Relaxed structures from a DFT study of the etch step (*N)2(*NH)Si(NH2) + HF(g) → (*N)2(*NH)SiF + NH3(g) (HF replacing NH2) on amorphous Si3N4 with 4.3 NH2 and 4.3 NH per nm²

They can include metastable forms, forms that only their symmetry keeps from distorting, and reference structures, such as a clean host or a free molecule. Many lattices were held, and may come from another functional. Learned potentials proposed many of the starting structures, and made any amorphous part.

A slab (28 H, 46 N and 31 Si atoms), relaxed in r2SCAN+rVV10 with the first 39 atoms held:
105
Lattice="10.7284 0 0 0.5929 10.8538 0 0 0 25" pbc="T T F"
H 2.188 4.547 6
H 5.754 2.33 6.18
H 10.494 4.261 6.169
H 3.997 7.335 6.398
H 6.981 8.052 6.418
H 3.483 2.948 6.589
H 6.258 10.457 6.727
H 5.228 4.859 6.786
Si 1.007 4.577 6.898
H 1.956 8.568 7.009
H 10.335 1.802 7.179
N 3.734 6.919 7.282
Si 5.192 1.868 7.478
N 3.711 2.662 7.536
N 8.811 6.255 7.483
H 2.967 10.382 7.474
N 5.474 0.144 7.553
H 8.732 0.884 7.606
H 11.187 8.916 7.608
N 0.959 6.191 7.706
Si 7.428 7.49 7.714
N 8.138 0.096 7.828
Si 4.791 5.75 7.882
Si 2.231 7.385 7.867
N 10.335 8.554 8.019
N 1.193 3.546 8.275
Si 10.277 6.88 8.401
N 3.258 10.443 8.433
Si 10.619 2.415 8.501
N 6.178 6.616 8.522
Si 6.697 0.455 8.707
N 6.376 2.136 8.839
Si 2.889 3.427 8.774
Si 9.291 9.658 8.783
Si 8.696 4.95 8.914
N 7.897 8.588 8.904
N 9.094 3.269 8.985
N 3.942 4.813 9.137
N 2.371 7.853 9.543
Si 2.26 0.794 9.617
N 0.538 1.137 9.563
Si 3.485 9.261 9.628
Si 7.496 3.029 9.837
N 9.804 5.96 9.787
N 7.273 4.74 9.89
N 3.077 2.26 9.995
N 4.979 8.625 10
Si 6.638 8.915 10.04
Si 6.424 6.199 10.216
N 7.099 10.53 10.343
N 9.643 10.52 10.315
Si 3.917 5.1 10.822
N 3.425 10.557 10.808
Si 10.523 0.268 10.898
Si 1.96 7.07 11.101
N 7.043 7.586 11.094
N 2.291 5.348 11.264
N 5.013 6.285 11.251
Si 10.039 5.741 11.45
N 7.788 2.459 11.457
Si 8.422 10.338 11.51
Si 3.653 2.448 11.618
N 4.631 3.794 11.594
Si 4.694 7.945 11.615
N 0.963 9.682 11.609
N 10.531 4.112 11.831
N 11.106 7.056 11.758
N 3.03 7.993 12.144
N 4.74 1.268 12.235
N 10.479 1.354 12.271
Si 9.433 2.774 12.276
Si 4.377 10.705 12.261
Si 1.47 4.263 12.395
Si 10.634 8.577 12.421
N 8.956 8.863 12.376
Si 6.447 1.774 12.541
H 5.08 4.029 12.474
N 8.726 6.018 12.511
Si 7.92 7.504 12.54
N 2.224 2.695 12.577
N 5.262 9.276 12.586
Si 2.141 9.368 12.838
N 7.384 0.39 12.897
Si 1.27 1.4 13.223
H 8.59 5.318 13.235
N 2.942 10.831 13.316
H 5.754 9.113 13.46
H 7.848 10.669 13.719
N 6.192 2.852 13.843
N 8.999 3.203 13.908
N 0.855 8.816 13.875
N 1.619 4.983 13.952
N 7.033 7.63 14.031
H 1.308 5.94 14.053
H 6.898 3.487 14.182
H 6.4 6.867 14.248
H 8.542 2.448 14.412
H 5.341 2.82 14.38
H 9.848 3.418 14.425
H 0.959 8.15 14.628
H 1.347 4.419 14.747
N 0.787 1.844 14.828
H 7.621 7.795 14.84
H 10.75 1.283 15.185
H 1.554 1.767 15.488

A slab (1 F, 29 H, 46 N and 31 Si atoms), relaxed in r2SCAN+rVV10 with the first 39 atoms held:
107
Lattice="10.7284 0 0 0.5929 10.8538 0 0 0 25" pbc="T T F"
H 2.188 4.547 6
H 5.754 2.33 6.18
H 10.494 4.261 6.169
H 3.997 7.335 6.398
H 6.981 8.052 6.418
H 3.483 2.948 6.589
H 6.258 10.457 6.727
H 5.228 4.859 6.786
Si 1.007 4.577 6.898
H 1.956 8.568 7.009
H 10.335 1.802 7.179
N 3.734 6.919 7.282
Si 5.192 1.868 7.478
N 3.711 2.662 7.536
N 8.811 6.255 7.483
H 2.967 10.382 7.474
N 5.474 0.144 7.553
H 8.732 0.884 7.606
H 11.187 8.916 7.608
N 0.959 6.191 7.706
Si 7.428 7.49 7.714
N 8.138 0.096 7.828
Si 4.791 5.75 7.882
Si 2.231 7.385 7.867
N 10.335 8.554 8.019
N 1.193 3.546 8.275
Si 10.277 6.88 8.401
N 3.258 10.443 8.433
Si 10.619 2.415 8.501
N 6.178 6.616 8.522
Si 6.697 0.455 8.707
N 6.376 2.136 8.839
Si 2.889 3.427 8.774
Si 9.291 9.658 8.783
Si 8.696 4.95 8.914
N 7.897 8.588 8.904
N 9.094 3.269 8.985
N 3.942 4.813 9.137
N 2.371 7.853 9.543
Si 2.263 0.797 9.61
N 0.543 1.136 9.551
Si 3.479 9.261 9.635
Si 7.493 3.037 9.835
N 9.807 5.951 9.788
N 7.27 4.743 9.883
N 3.077 2.262 9.995
N 4.977 8.648 10.022
Si 6.638 8.919 10.036
Si 6.423 6.206 10.22
N 7.1 10.535 10.338
N 9.643 10.541 10.308
Si 3.918 5.095 10.822
N 3.411 10.563 10.809
Si 10.537 0.255 10.883
Si 1.959 7.066 11.113
N 7.02 7.602 11.095
N 5.005 6.283 11.236
N 2.295 5.337 11.29
N 7.797 2.486 11.471
Si 9.999 5.758 11.462
Si 8.42 10.348 11.501
Si 3.661 2.454 11.612
N 4.651 3.791 11.587
Si 4.72 7.939 11.63
N 0.96 9.667 11.594
N 11.096 7.054 11.756
N 10.488 4.121 11.883
N 4.734 1.263 12.228
Si 9.447 2.733 12.235
N 3.038 7.988 12.151
N 10.519 1.349 12.251
Si 4.373 10.701 12.254
Si 1.434 4.263 12.407
Si 10.616 8.578 12.416
N 8.939 8.881 12.353
H 5.1 4.03 12.467
N 8.685 6.038 12.495
Si 6.434 1.79 12.557
N 2.238 2.721 12.579
Si 7.888 7.527 12.561
N 5.276 9.281 12.613
Si 2.131 9.356 12.83
N 7.392 0.412 12.89
Si 1.311 1.404 13.229
H 8.528 5.469 13.338
N 2.938 10.818 13.315
H 5.439 9.064 13.591
H 7.822 10.67 13.691
N 6.181 2.832 13.874
N 0.841 8.823 13.867
N 9.078 2.852 14.001
N 1.354 4.882 14.022
N 7.017 7.509 14.045
H 6.73 3.633 14.206
H 0.659 5.601 14.183
H 8.448 2.09 14.257
H 5.319 2.721 14.387
H 8.619 3.771 14.385
H 2.234 5.194 14.42
H 9.981 2.64 14.493
H 7.126 6.615 14.533
H 0.939 8.144 14.61
H 7.198 8.261 14.697
N 0.829 1.846 14.835
F 7.832 4.864 14.79
H 1.364 2.608 15.234
H 0.749 1.08 15.492
